Calculated properties

When orthorhombic YInSe$_3$ (Pnma) is calculated with DD-r²SCANH, the calculated band gap is 1.90 eV.
When GaAl2BN4 (I-4) (at 4 GPa) is calculated with DFT (r2SCAN), the volume is 9.2 Å³ per atom.
We ran DFT (PBEsol) on orthorhombic CsNaS$_2$ (Imm2) (remark: doubtful: two programs disagree under PBEsol) and found that its hole mass (harmonic mean over directions) is 1.972 m_e.
We ran PET-OMAD-S+D3(BJ) (machine-learned potential) on rhombohedral ZnSb$_2$S (R3m) and found that its shear modulus (Hill average) is 20.09 GPa, its Young's modulus (Hill average) is 52.27 GPa, its elastic constant C11 is 92.05 GPa, its elastic constant C12 is 30.90 GPa, its elastic constant C13 is 22.37 GPa and its elastic constant C33 is 65.51 GPa.
When tetragonal In$_2$GaAlAs$_4$ (I$\bar{4}$) is calculated with DFT (PBEsol), the lowest optical phonon at the zone centre (negative if imaginary) is 58.82 cm⁻¹, the mean lattice thermal conductivity at 300 K is 14.50 W/(m K), the lattice thermal conductivity across the c axis at 300 K is 14.84 W/(m K), the lattice thermal conductivity along the c axis at 300 K is 13.81 W/(m K) and the mean lattice thermal conductivity at 300 K with a single isotope of each element is 14.53 W/(m K).
When monoclinic CsKBe$_2$Br$_6$ (Cm) (-1.5% biaxial strain in the (100) plane) is calculated with PBEsol+D3(BJ), the volume is 27.4 Å³ per atom.
We ran SevenNet-l3i5 (machine-learned potential) on monoclinic Sr$_2$ThLi$_2$S$_5$ (C2/m) and found that its energy of formation is -1.86 eV per atom.
When rhombohedral LiCaRuGa$_3$ (R3m) is calculated with DFT (PBEsol), the energy of formation is -0.38 eV per atom.
We ran PET-OMAD-S (machine-learned potential) on cubic HfTi$_3$CN$_3$ (Pm$\bar{3}$m) and found that its longitudinal speed of sound in a polycrystal is 7.816 km/s, its transverse speed of sound in a polycrystal is 4.650 km/s and its elastic Debye temperature is 710.6 K.
When orthorhombic Sr$_4$SeS$_3$ (Cmmm) is calculated with LDA+SOC, the volume is 26.5 Å³ per atom.
We ran hybrid DFT (HSE06) on V2Co2SiGe (P-4m2) and found that its energy of mixing from VCoGe and VCoSi in the F-43m structure is 1.374 meV/atom.
When orthorhombic MgHf$_2$Pt$_2$ (Immm) is calculated with DFT (r2SCAN), the electron-phonon coupling constant λ is 0.593 and the electrons' mean free path at 300 K is 4.968 nm.